Within r2SCAN+rVV10, a Si atom (bonded to 2 H, and to Co and Si of the surface) of intact adsorbed SiH2 on clean CoSi2(111) with the surface stacking sequence Si/Co/Si (coverage 0.91 × 10¹⁴ cm⁻²) is found to have an interatomic distance between bonded Si and H atoms of 1.49 Å, a Si(adsorbate)-Co(surface) bond distance of 2.26 Å, a bond length from adsorbate Si to surface Si of 2.37 Å and a height relative to the topmost heavy atom of the surface before adsorption of 1.6 Å. A Si atom (in C4H12NOSi; bonded to H, O and N, and to O of the surface) of the adsorbed product of the step O-SiH2(NEt2)* + N2O → O-SiH(NEt2)(OH)* + N2 (earlier: SiH2(NEt2)2 binds at O-H and loses NEt2 as HNEt2) on hydroxylated α-cristobalite SiO2(101) (single silanols, 4.9 OH/nm²) (coverage 0.61 × 10¹⁴ cm⁻²) was studied in r2SCAN+rVV10 (remark: the product may have lower forms), where its interatomic distance between bonded Si and H atoms equals 1.48 Å, its interatomic distance between bonded Si and O atoms equals 1.64 Å, its interatomic distance between bonded Si and N atoms equals 1.72 Å, its Si(adsorbate)-O(surface) bond distance equals 1.62 Å and its height relative to the topmost heavy atom of the surface before adsorption equals 1.4 Å. Within r2SCAN+rVV10, a surface Si atom (bonded to H and 3 Si; 0.3 Å below the adsorbate-free surface's top heavy atom) beside reacted H2Se (split into HSe (on Si) and H (on Si)) on pristine p(2×2)-reconstructed Si(100) with buckled dimers (coverage 0.85 × 10¹⁴ cm⁻²) (remark: other products may be lower) is found to have an interatomic distance between bonded Si and H atoms of 1.49 Å, a d_min(Si–Si) of 2.35 Å and a max. Si-Si bond distance of 2.38 Å. Within r2SCAN+rVV10, a Si atom (in ClH2Si; bonded to 2 H and Cl, and to 3 Mo of the surface) of the adsorbed product of the step SiH2Cl2 → SiH2Cl* + Cl* on uncovered (110) face of molybdenum (coverage 0.89 × 10¹⁴ cm⁻²) (remark: the product may have lower forms) is found to have an interatomic distance between bonded Si and H atoms of 1.72 Å, an interatomic distance between bonded Si and Cl atoms of 2.06 Å, a minimum adsorbate–substrate bond length d(Si–Mo) of 2.50 Å, a longest Si–Mo(surf) bond length of 2.56 Å and a height relative to the topmost heavy atom of the surface before adsorption of 1.9 Å.